Simulation summary

crystal  case  functional  remark  ΔE_seg of Y from the middle of the slab (favorable if < 0) [eV per Y]
freestanding (-111)-oriented monoclinic ZrO2 (P21/c) thin film with a thickness of 6 cation layers  clean, 1 Y-for-Zr substitution and 1 H interstitial per surface cell of 44 Å², dopants in the outermost cation layer  PBEsol on r2SCAN+rVV10 geometries  the same calculation in r2SCAN+rVV10 missed its lab check  -1.444
freestanding HfO2 membrane with (111) faces and 6 cation layers, derived from the polar oIII polymorph (Pca2_1)  P along [001], 1×2 supercell, 2 each of OH⁻ on the (+) polar surface and H⁺ on the (−) polar surface, Hf-site doping with 2 Y plus 1 O vacancy per 90 Å² supercell, Y in cation layer 1 counted from the (−) surface  r2SCAN+rVV10  this method missed its lab check  -1.342
a free-standing (0001) film of 7 cation layers cut from wurtzite (P63mc) GaN  2×2 cell, with 3 × (OH⁻ added on the positive face and H⁺ added on the negative face), doped with 1 Y for Ga per 35 Å² cell, dopants in the outermost cation layer at the polarization's negative face  r2SCAN+rVV10  this method missed its lab check  -0.045
wurtzite AlN (10-10) slab model (space group P63mc, 6 cation layers, no substrate)  3×2 cell, bare, 1 Y_Al per 92 Å² cell, dopants in the second cation layer  LDA on r2SCAN+rVV10 geometries  the same calculation in r2SCAN+rVV10 missed its lab check  -0.310